Calculated properties

1. the fcc Cu(111) / 6.8 Cl atoms per nm² / hcp Ru(0001) junction, listed from the bottom up, matched at 13:12 surface cells, strained by up to 1.4%, each crystal's close-packed rows turned from the last one's by 16°: r²SCAN + Landauer transport (remark: this method missed its lab check on sharp joins of pure metals; an idealized interface) resistance–area product (RA) 2.70 fΩ m², mean electron reflection probability for incidence from the lower Cu 73.8 %, average probability that an electron coming from the upper Ru is reflected 83.2 %, Landauer conductance per unit area 0.2911 ×10¹⁵ S/m²
2. O_i defect in amorphous In-Ga-Zn oxide, cation ratio In:Ga:Zn = 4:1:1, at a site where it rests at charge 0 as a peroxide ion, with O bonded to Ga at 1.89 Å, In at 2.26 Å, and O bonded to Zn at 1.98 Å, In at 2.21 Å, Ga at 2.21 Å, Fermi level at the conduction band minimum, against ½O2: HSE06 hybrid DFT (remark: a learned potential made the glass; not checked against measurements, and a related check on crystals missed; one site in one model; includes a lasting rearrangement of the glass) defect formation energy, q = -2 -0.87 eV
3. fluorinated β-phase Ga2O3(010) with 11.6 F per square nanometre, ligand transfer F* + HI → I* + HF, which hands I to a top Ga atom (originally bonded to 3 F and 2 O), 1.37 nm² cell: HSE06-D3(BJ)//r²SCAN+rVV10 (remark: r2SCAN+rVV10 missed its lab check on barriers; a higher saddle may lie on the way; the ligand ends on another atom; the saddle covers only a later part of the step; the saddle may be that of another motion; the surface is metastable, as it has a lower form) effective activation energy Ea,eff (largest uphill climb from any state to a later one, desorption included) 0.59 eV
4. aqueous cleavage of the Si-O bond of Si(CH3)3-OSiH3 (a cluster model of a low-k organosilicate) by NH2OH (by its O), 3 further explicit waters, etchant at 1 mol/L, associative path: PBE0-D3(BJ)/SMD//B3LYP-D4 (remark: this method missed its lab check) activation free energy at 25 °C (largest rise from the reactants or any earlier minimum) 113.8 kJ/mol, log₁₀(k_TST/s⁻¹) per bond (25 °C, [etchant] = 1 M) -7.1
5. H interstitial close to the Si(001)/Al2O3 interface, 0.2 Å into the Si from interface 2, the lower (001) face of Si against Al2O3, bonded to 1 O at charge +1, bonded to 1 Si at charge -1, Fermi level at the VBM of Si, against H2 molecules: HSE06 hybrid DFT (remark: one site in one model; not checked against measurements) formation energy (q = 0) 1.22 eV, formation energy (q = -1) 1.23 eV
6. amorphous Si3N4 with 4.3 NH2 and 4.3 NH per nm², reaction [C2H2N3]* + HfCp(NMe2)3 → NMe2* + [C2H2N3]Hf(C5H5)(NMe2)2 (HfCp(NMe2)3 = (cyclopentadienyl)tris(dimethylamido)hafnium) at a full inhibitor layer of 1,2,4-triazole (bound by triazole + NH2* → C2H2N3* + NH3; 3.4 per nm²), 1.16 nm² cell: rev-vdW-DF2//r²SCAN+rVV10 (remark: not checked against measurements; its edge-sharing tetrahedra may be unusually reactive; one patch of a glass that a learned potential made; the separated products may be too high; the slab has a lower form) energy of the separated products relative to the separated reactants -0.83 eV
7. isolated neutral V–Ba atom pair, lowest electronic state found, relative to the separate atoms: scalar-relativistic r²SCAN (remark: not checked against measurements; r2SCAN's free V atom has a configuration that isn't the lowest in CCSD(T)) energy relative to the separated atoms at R = 1.6 Å 13.01 eV, energy relative to the separated atoms at R = 1.8 Å 4.849 eV, energy relative to the separated atoms at R = 2 Å 1.159 eV, energy relative to the separated atoms at R = 2.2 Å -0.380 eV, energy relative to the separated atoms at R = 2.4 Å -1.019 eV
8. an O vacancy holding two H in amorphous In-Ga-Zn oxide (In:Ga:Zn = 3:1:1): DD-PBE0 (remark: a learned potential made the glass; not checked against measurements) site-to-site standard deviation of the H incorporation energy into the vacancy from H2 gas, per H, q = 0 (empty) and q = 0 (filled), EF at the CBM 0.19 eV, site-to-site standard deviation of the H incorporation energy into the vacancy from H2 gas, per H, q = +2 (empty) and q = 0 (filled), EF at the CBM 0.38 eV